DFT results

Σ5 (310)[001] symmetrical tilt grain boundary of CsCl-type RuAl with interstitial oxygen, with 1.18 solute atoms per square nanometre by DFT (r2SCAN) (remark: not checked against measurements) → minimum E_seg with respect to an equivalent bulk RuAl site (negative if bound) -1.70 eV